{"formula": "hexagonal In2MnZr6", "sg": "P-62m, No. 189", "case": "neutral Mn(In) center, 27-atom supercell", "xc": "HSE06 hybrid DFT", "average DOS within approximately ±0.4 eV of the Fermi level [states/eV per atom]": 0.909}
{"formula": "VIr2Zn", "sg": "P4/mmm", "case": "Cu substituting for Zn, 1 in 8", "xc": "HSE06 hybrid DFT", "average DOS within approximately ±0.4 eV of the Fermi level [states/eV per atom]": 0.503}
{"formula": "orthorhombic O2SW", "sg": "Cmmm, No. 65", "xc": "r2SCAN meta-GGA", "average DOS within approximately ±0.4 eV of the Fermi level [states/eV per atom]": 0.253}
{"formula": "tetragonal AsGa2Ni9", "sg": "P4/mmm, No. 123", "case": "neutral C(i) center, 48-atom supercell", "xc": "optPBE-vdW", "average DOS within approximately ±0.4 eV of the Fermi level [states/eV per atom]": 0.760, "total spin moment per cell [μB]": 0.000, "maximum spin magnetic moment on a single atom [μB]": 0.000}
{"formula": "triclinic Al11FeLa", "sg": "P-1, No. 2", "case": "neutral Al(i) center, 26-atom supercell", "xc": "r2SCAN meta-GGA", "average DOS within approximately ±0.4 eV of the Fermi level [states/eV per atom]": 0.429}
{"formula": "tetragonal PtTi2", "sg": "I4/mmm, No. 139", "case": "Co(Pt) center, 1-in-9 replacement", "xc": "r2SCAN+rVV10", "average DOS within approximately ±0.4 eV of the Fermi level [states/eV per atom]": 0.645}
{"formula": "GdIrIn", "sg": "P31m", "xc": "r2SCAN meta-GGA", "average DOS within approximately ±0.4 eV of the Fermi level [states/eV per atom]": 0.620, "degree of spin polarisation around E_F [%]": 8.62, "maximum spin magnetic moment on a single atom [μB]": 7.132}
{"formula": "tetragonal Ag2LaPd4", "sg": "I4/mmm, No. 139", "xc": "AM05", "average DOS within approximately ±0.4 eV of the Fermi level [states/eV per atom]": 0.413}
{"formula": "tetragonal LaMgSn", "sg": "P4/nmm, No. 129", "case": "neutral C(i) center, 24-atom supercell", "xc": "HSE06 hybrid DFT", "average DOS within approximately ±0.4 eV of the Fermi level [states/eV per atom]": 0.481}
{"formula": "G-phase Al12Mn", "case": "Sb(Mn) center, 1-in-4 replacement", "xc": "r2SCAN+rVV10", "average DOS within approximately ±0.4 eV of the Fermi level [states/eV per atom]": 0.372}
{"formula": "cubic Br6Cs2Ta", "sg": "Fm-3m, No. 225", "case": "neutral V(Ta) center, 36-atom supercell", "xc": "DFT-LDA", "average DOS within approximately ±0.4 eV of the Fermi level [states/eV per atom]": 0.514}
{"formula": "tetragonal HfMg4Pb2Zr", "sg": "P4/mmm, No. 123", "xc": "r2SCAN meta-GGA", "average DOS within approximately ±0.4 eV of the Fermi level [states/eV per atom]": 0.453, "ΔH_mix relative to Mg2HfPb (P4/mmm) and Mg2ZrPb (P4/mmm) [meV atom⁻¹]": -0.335}
{"formula": "AlNTi2 MAX phase", "case": "Ag(Al) center, 25% Ag doping", "xc": "r2SCAN+SOC", "average DOS within approximately ±0.4 eV of the Fermi level [states/eV per atom]": 0.444}
{"formula": "monoclinic Ag4GaSn", "sg": "C2/m, No. 12", "case": "neutral Sn(i) center, 24-atom supercell", "xc": "BEEF-vdW", "average DOS within approximately ±0.4 eV of the Fermi level [states/eV per atom]": 0.289}
{"formula": "orthorhombic RuZr", "sg": "Cmcm, No. 63", "xc": "optPBE-vdW", "average DOS within approximately ±0.4 eV of the Fermi level [states/eV per atom]": 0.623}
{"formula": "orthorhombic In6YZr5", "sg": "Immm, No. 71", "xc": "HSE06 hybrid DFT", "average DOS within approximately ±0.4 eV of the Fermi level [states/eV per atom]": 0.550}